At the transition-state theory on optB88-vdW//r²SCAN+rVV10 (no better than guessing on published processes) level, the initial uptake of SiHCl3 with no inhibitor on Si0.5Ge0.5(100)-(2×1), with one H on each dimer atom versus amorphous SiO2 with 4.1 OH per nm² (precursor pressure of 10 Pa) (remark: r2SCAN+rVV10 missed its lab check on sticking probabilities; first steps on ideal surfaces, not a film's selectivity; one patch of a glass that a learned potential made; the limits are for a further step that takes 1 s or no time; the slab has a lower form; this approach missed its lab check on selectivity; uptake on H-terminated SiGe may be too high) shows a lower bound on log10 of the ratio of the uptake rate on H-terminated SiGe to that on SiO2 at 400 °C of -6.1, a lower bound on log10 of the ratio of the uptake rate on H-terminated SiGe to that on SiO2 at 500 °C of -5.0, a lower bound on log10 of the ratio of the uptake rate on H-terminated SiGe to that on SiO2 at 600 °C of -4.2, an upper bound of the log10 uptake rate on hydrogen-terminated SiGe relative to SiO2 at 400 °C of -3.5, an upper bound of the log10 uptake rate on hydrogen-terminated SiGe relative to SiO2 at 500 °C of -2.7 and an upper bound of the log10 uptake rate on hydrogen-terminated SiGe relative to SiO2 at 600 °C of -2.2.